Computed values

PBEsol gives Pt<sub>5</sub>Cu [P-62m] a basal-plane ρλ of 6.351 10⁻¹⁶ Ω m², a c-axis resistivity–mean free path product of 6.434 10⁻¹⁶ Ω m², a Hill-averaged Poisson ratio of 0.383, a longitudinal wave speed c<sub>L</sub> in a polycrystal of 4.223 km/s, a transverse wave speed c<sub>T</sub> in a polycrystalline solid of 1.840 km/s and a Debye temperature from elastic constants of 253.1 K. r2SCAN predicts that CaLaS<sub>2</sub> [P4/mmm] has a basal-plane ρλ of 18.48 10⁻¹⁶ Ω m² and a c-axis resistivity–mean free path product of 21.62 10⁻¹⁶ Ω m². r2SCAN gives SrAg<sub>2</sub>P [I-4m2] a basal-plane ρλ of 23.28 10⁻¹⁶ Ω m² and a c-axis resistivity–mean free path product of 16.04 10⁻¹⁶ Ω m². r2SCAN predicts that PdPt3 [I4/mmm] has a basal-plane ρλ of 4.516 10⁻¹⁶ Ω m² and a c-axis resistivity–mean free path product of 5.254 10⁻¹⁶ Ω m². PBEsol predicts that W (tungsten) [Im-3m] (+0.5% uniaxial strain along [111]) has a basal-plane ρλ of 7.894 10⁻¹⁶ Ω m², a c-axis resistivity–mean free path product of 7.990 10⁻¹⁶ Ω m², a strain energy of 0.428 meV atom⁻¹ and a uniaxial stress σ (positive in tension) of 1.821 GPa. r2SCAN gives face-centered cubic gold (+3% uniaxial strain along [001]) a basal-plane ρλ of 8.580 10⁻¹⁶ Ω m², a c-axis resistivity–mean free path product of 8.443 10⁻¹⁶ Ω m² and a uniaxial stress σ (positive in tension) of 1.202 GPa. PBEsol predicts that Ti<sub>2</sub>PtPdIn<sub>2</sub> [P-6m2] has a basal-plane ρλ of 22.82 10⁻¹⁶ Ω m², a c-axis resistivity–mean free path product of 5.315 10⁻¹⁶ Ω m², a Hill-averaged Poisson ratio of 0.384, a longitudinal wave speed c<sub>L</sub> in a polycrystal of 4.417 km/s, a transverse wave speed c<sub>T</sub> in a polycrystalline solid of 1.918 km/s and a Debye temperature from elastic constants of 251.3 K. r2SCAN predicts that SrZrAu<sub>2</sub> [P4/mmm] has a basal-plane ρλ of 10.43 10⁻¹⁶ Ω m² and a c-axis resistivity–mean free path product of 47.11 10⁻¹⁶ Ω m². SOGGA predicts that Ti<sub>3</sub>In [I4/mmm] has a basal-plane ρλ of 11.06 10⁻¹⁶ Ω m². r2SCAN predicts that Pt<sub>2</sub>CuGa [I4/mmm] has a basal-plane ρλ of 13.14 10⁻¹⁶ Ω m² and a c-axis resistivity–mean free path product of 7.485 10⁻¹⁶ Ω m². PBEsol gives MgTaAu<sub>2</sub> [I4/mmm] (on the lattice of MgTaIr2) a basal-plane ρλ of 9.159 10⁻¹⁶ Ω m² and a c-axis resistivity–mean free path product of 13.15 10⁻¹⁶ Ω m². r2SCAN predicts that PtCu [P4/mmm] (on the lattice of PtPd) has a basal-plane ρλ of 6.791 10⁻¹⁶ Ω m² and a c-axis resistivity–mean free path product of 13.15 10⁻¹⁶ Ω m².